| Formula | Space group | System | Theory | Remark | Result | observed |
|---|---|---|---|---|---|---|
| rhombohedral In4GaAs3Sb2 | #160 | - | DFT (r2SCAN) | - | lattice parameter along the a axis 4.391 Å; c-axis lattice parameter 53.95 Å | - |
| trigonal Fr3HCl2 | #164 | Rb on the Fr site (next to 3 Cl and 3 H), substituted fraction x = 1/12 | DFT (r2SCAN) | - | lattice parameter along the a axis 4.883 Å; c-axis lattice parameter 12.08 Å; avg. dopant–NN distance (6 neighbors) 3.317 Å; relative variation of the volume per atom -1.414 % | - |
| monoclinic In3AlP3Sb | #6 | - | DFT (r2SCAN) | - | lattice parameter along the a axis 7.288 Å; b lattice parameter 4.202 Å; c-axis lattice parameter 7.335 Å | - |
| orthorhombic TaRuP | #62 | Cr on the Ru site, substituted fraction x = 1/8 | DFT (r2SCAN) | - | lattice parameter along the a axis 6.276 Å; b lattice parameter 3.710 Å; c-axis lattice parameter 7.151 Å; avg. dopant–NN distance (4 neighbors) 2.350 Å; relative variation of the volume per atom -0.589 % | - |
| YNiAu | P21/c | In substituting for Au, 1 in 8 | DFT (r2SCAN) | - | lattice parameter along the a axis 6.116 Å; b lattice parameter 5.318 Å; c-axis lattice parameter 7.472 Å; avg. dopant–NN distance (3 neighbors) 2.601 Å; relative variation of the volume per atom 1.083 % | - |
| cubic Sr3AlO | #221 | - | DFT (r2SCAN) | - | lattice parameter along the a axis 5.175 Å | - |
| orthorhombic CsIO3 | #31 | - | hybrid DFT (HSE06) | - | lattice parameter along the a axis 6.705 Å; b lattice parameter 4.718 Å; c-axis lattice parameter 6.725 Å | - |
| Mg3Zn4Se7 | R3m | Al substituting for Zn (site 3 of 4), 25% Al | DFT (r2SCAN) | - | lattice parameter along the a axis 4.161 Å; c-axis lattice parameter 69.11 Å; avg. dopant–NN distance (4 neighbors) 2.471 Å; relative variation of the volume per atom 1.983 % | - |
| orthorhombic Rh2B | #58 | - | DFT (r2SCAN) | - | lattice parameter along the a axis 4.554 Å; b lattice parameter 4.950 Å; c-axis lattice parameter 3.174 Å; density ρ 10.05 g/cm3; mean nearest-neighbor separation 2.099 Å; shortest interatomic distance d_min 2.099 Å | - |
| tetragonal CrPd9Ag2 | #123 | Li on the Pd site (site 1 of 4), substituted fraction x = 1/18 | DFT (PBEsol) | not the ground state | lattice parameter along the a axis 3.886 Å; c-axis lattice parameter 11.60 Å; avg. dopant–NN distance (12 neighbors) 2.664 Å; relative variation of the volume per atom -0.752 % | - |
| monoclinic ZrVSi2O7 | #5 | - | DFT (r2SCAN) | - | lattice parameter along the a axis 6.547 Å; b lattice parameter 8.508 Å; c-axis lattice parameter 4.730 Å | - |
| monoclinic Cd2HgSe2Te | #8 | P on the Se site (site 3 of 4), substituted fraction x = 1/12 | DFT (r2SCAN) | - | lattice parameter along the a axis 16.46 Å; b lattice parameter 4.416 Å; c-axis lattice parameter 10.55 Å; avg. dopant–NN distance (4 neighbors) 2.492 Å; relative variation of the volume per atom -0.841 % | - |
| rhombohedral TaNb4Ti2C7 | #166 | - | DFT (r2SCAN) | - | lattice parameter along the a axis 3.141 Å; c-axis lattice parameter 53.76 Å | - |
| monoclinic Sr2P2O7 | #12 | - | DFT (r2SCAN) | - | lattice parameter along the a axis 7.167 Å; b lattice parameter 9.622 Å; c-axis lattice parameter 4.771 Å; lattice angle β of the conventional cell 99.67 ° | - |
| cubic La4Sn3 | #220 | - | DFT (r2SCAN) | - | lattice parameter along the a axis 9.847 Å | - |
| orthorhombic ordered WS1.5Se0.5 | #44 | Br on the S site (site 3 of 3), substituted fraction x = 1/12 | r²SCAN+D3(BJ) | - | lattice parameter along the a axis 3.195 Å; b lattice parameter 25.53 Å; c-axis lattice parameter 5.539 Å; avg. dopant–NN distance (3 neighbors) 2.639 Å; relative variation of the volume per atom 1.107 % | - |
| cubic Rb2LaOsO6 | #225 | - | DFT (r2SCAN) | - | lattice parameter along the a axis 8.568 Å; density ρ 6.295 g/cm3; mean nearest-neighbor separation 2.166 Å; shortest interatomic distance d_min 1.882 Å | - |
| MnRhSb | F-43m | In substituting for Sb, 1 in 8 | DFT (r2SCAN) | - | lattice parameter along the a axis 6.109 Å; avg. dopant–NN distance (4 neighbors) 2.685 Å; relative variation of the volume per atom 0.429 % | - |
| monoclinic MgCd2S3 | #8 | - | DFT (r2SCAN) | - | lattice parameter along the a axis 15.13 Å; b lattice parameter 4.116 Å; c-axis lattice parameter 9.763 Å | - |
| rhombohedral Sr4IrO6 | #167 | Rh on the Ir site, substituted fraction x = 1/4 | DFT (r2SCAN) | - | lattice parameter along the a axis 9.753 Å; c-axis lattice parameter 11.84 Å; avg. dopant–NN distance (6 neighbors) 2.101 Å; relative variation of the volume per atom 0.021 % | - |
| orthorhombic InGa6P2As5 | #44 | - | DFT (r2SCAN) | - | lattice parameter along the a axis 4.000 Å; b lattice parameter 4.007 Å; c-axis lattice parameter 39.78 Å | - |
| Al2O3 | P63/mmc | - | hybrid DFT (HSE06) | - | lattice parameter along the a axis 3.005 Å; c-axis lattice parameter 11.50 Å; density ρ 3.764 g/cm3; mean nearest-neighbor separation 1.863 Å; shortest interatomic distance d_min 1.735 Å | a = 5.63 Å (χ), density 3.35 g/cm³ (χ) |
| hexagonal ordered VCl1.5Br1.5 | #189 | Ti on the vanadium site, dopant: Ti, 25% | r²SCAN+D3(BJ) | - | lattice parameter along the a axis 6.343 Å; c-axis lattice parameter 6.012 Å; avg. dopant–NN distance (6 neighbors) 2.443 Å; relative variation of the volume per atom 1.707 % | - |
| trigonal BaInCrF6 | #156 | - | DFT (r2SCAN) | - | lattice parameter along the a axis 5.756 Å; c-axis lattice parameter 4.661 Å | - |